DFT results

When FrRb2Ag3Sb2 (No. 166) is calculated with r2SCAN meta-GGA, the orientationally averaged effective hole mass (harmonic average) is 0.636 mₑ, the G_H is 9.67 GPa, the Young's modulus E in the Hill approximation is 24.87 GPa, the second-order elastic constant C11 is 30.68 GPa and the second-order elastic constant C12 is 11.94 GPa.

When VRu2MoN4 (No. 164) is calculated with BLYP, the electronic density of states near the Fermi level (within about 0.2 eV) is 0.834 states/eV per atom.

When ZrNbNi12Sb2 (No. 139) is calculated with r2SCAN meta-GGA, the atomic volume is 12.5 Å3/atom.

We ran PET-OMat-S (machine-learned potential) on FeAuSb4 (No. 10) and found that its atomic volume is 23.7 Å3/atom.

When Ba2MgAg3Sn4 (No. 115) is calculated with r2SCAN meta-GGA, the atomic volume is 27.3 Å3/atom.

We ran DFT (PBEsol) on PbSi3 (No. 156) and found that its electronic density of states near the Fermi level (within about 0.4 eV) is 0.210 states/eV per atom.

We ran mBEEF on ordered Sn0.5Ge0.5O2 (No. 65) (ε_biax = -2.4% in the (100) plane) and found that its atomic volume is 10.3 Å3/atom.

When MnFe2In (No. 123) is calculated with HSE06 hybrid DFT (remark: doubtful), the E_form is 0.09 eV per atom.

We ran r2SCAN meta-GGA on Mn5FeAu2N2 (No. 139) and found that its electronic density of states near the Fermi level (within about 0.2 eV) is 0.288 states/eV per atom, its spin polarization ratio near the Fermi energy is -40.57 % and its largest on-site spin moment is 3.673 μB.

When CS14 (No. 166) (at p = 2 GPa) is calculated with RS-DDH, the calculated E_g^dir is 3.931 eV.

When Na2Sb2TeSe3 (No. 1) is calculated with PET-OMat-S+D3(BJ) (machine-learned potential), the atomic volume is 27.1 Å3/atom.

When IrCoCu2Al6 (No. 164) (ordered P-3m1 structure with 33% unlike-atom pairs) is calculated with HSEsol, the calculated band gap E_g is 0.00 eV.

When Co2Cu3Al3 (No. 47) is calculated with SOGGA, the calculated band gap E_g is 0.00 eV.

We ran DFT-LDA on ordered Sn0.2Ge0.8Te (No. 8) (+2% axial strain along [100] at fixed cross-section) and found that its orientationally averaged effective hole mass (harmonic average) is 0.082 mₑ.

We ran DFT (PBEsol) on Ni2Pd2GeSi (No. 123) and found that its atomic volume is 14.1 Å3/atom.

When Cd2ZnHgTe4 (No. 25) is calculated with r2SCAN meta-GGA, the calculated density is 6.202 g cm⁻³, the avg. NN distance r_NN is 2.747 Å, the lattice constant a is 4.549 Å, the unit-cell edge length b is 9.112 Å, the c-axis length is 6.467 Å and the avg. NN distance at the Zn site (4 neighbors) is 2.675 Å.